DFT results

Crystal & Symmetry & Theory & Bulk modulus [GPa] \\
\hline
orthorhombic OTi$_2$Zr & Cmmm & r2SCAN & 152 \\
TmCrO3 & Pnma & r²SCAN+U & 215 \\
perovskite MnVO3 & Pnma & r²SCAN+U & 198 \\
orthorhombic Ba$_2$PdZn & Amm2 & r²SCAN+rVV10 & 22 \\